Simulation summary

InGaZnO4 (amorphous, low density, 5.24 g/cm³), In atom (with a share of the trapped electrons; neighbours O at 2.13, 2.22 and 2.32 Å; nearest metal Zn at 2.65 Å; 1.7 Å from the defect) at an O vacancy (charge 0; the missing O was bonded to 1 In and 2 Zn; nearest metals In at 1.7 Å, Zn at 1.7 Å, Zn at 2.9 Å, Ga at 3.1 Å and Ga at 3.3 Å) | LAK on r2SCAN geometries (remark: such values missed their lab check, which had only other elements; a learned potential made the glass; the sign means little, as η is near 1) | ¹¹⁵In NQCC (C_Q): -431 MHz | asymmetry parameter of the nuclear quadrupole interaction: 0.93